DFT results

Compound	Space group	System	Functional	Mean distance to the closest neighbouring atom [Å]	Film thickness t from the outermost nuclear positions [Å]	Separation of the closest pair of atoms [Å]
WTiO5	Pmn2_1	(100) slab, 9.5 Å thin film	GGA-PBE	1.786	8.530	1.683
Sr2PbO4-type SnCd2O4	-	(010) slab, 5.0 Å thin film	GGA-PBEsol	2.084	3.492	2.051
MoWNb	Fmm2	(010) slab, 9.0 Å thin film	GGA-PBEsol	2.699	6.793	2.668
Al12Mo	Im-3	(001) slab, 7.5 Å thin film	GGA-PBEsol	2.673	6.294	2.641